DFT results

At the HSE06 level, a (010)-oriented surface of NaSr<sub>3</sub>Sb<sub>2</sub>H (No. 71) (t<sub>film</sub> = 12.2 Å) shows a calculated minimum vertical band gap of 0.509 eV.
According to optPBE-vdW, a (100)-oriented surface of Ag<sub>2</sub>AlBO<sub>4</sub> (No. 82) (t<sub>film</sub> = 9.6 Å) has a calculated minimum vertical band gap of 1.383 eV.
According to HSE12, a (001)-oriented surface of MgCd<sub>4</sub>O<sub>5</sub> (No. 87) (t<sub>film</sub> = 4.6 Å) has a calculated minimum vertical band gap of 2.749 eV.
According to HSE06+D3, an atomically thin sheet of CaOCl (No. 12) (2L) has a calculated minimum vertical band gap of 5.447 eV and a hole effective mass (harmonic mean over directions) of 1.645 m_e.
At the rev-vdW-DF2 level, a (100)-oriented surface of In<sub>2</sub>GaAs<sub>3</sub> (No. 36) (t<sub>film</sub> = 8.2 Å) shows a calculated minimum vertical band gap of 1.089 eV.
At the HSE06 level, the (010) surface of Ga2AlAsTe3 (Cm) (10.2 Å film) shows a calculated minimum vertical band gap of 1.408 eV.
At the HSE06 level, a (010)-oriented surface of Ca<sub>6</sub>S<sub>5</sub> (No. 12) (t<sub>film</sub> = 17.9 Å) shows a calculated minimum vertical band gap of 1.138 eV.
According to SCAN+rVV10, KPbF<sub>2</sub>Br (No. 63) has a calculated minimum vertical band gap of 4.453 eV.
According to HISS, a (110)-oriented surface of In<sub>2</sub>GeTe (No. 122) (t<sub>film</sub> = 9.0 Å) has a calculated minimum vertical band gap of 1.538 eV.
At the GW (G0W0@r²SCAN) level, SrSnS<sub>2</sub> (No. 11) shows a calculated minimum vertical band gap of 0.980 eV.
At the HSE06 level, a (001)-oriented surface of Rh<sub>2</sub>WO<sub>6</sub> (No. 136) (t<sub>film</sub> = 4.5 Å) shows a calculated minimum vertical band gap of 1.512 eV.
At the HSE06 level, the (100) surface of Rb2NiAs2 (Cmcm) (13.5 Å film) shows a calculated minimum vertical band gap of 0.685 eV.